Computed values

Within SCAN, B2 MnPd [Pm-3m] (+1.2% biaxial strain in the (001) plane) (remark: not the ground state) is found to have a magnetic moment per atom of 2.26 Bohr magnetons per atom.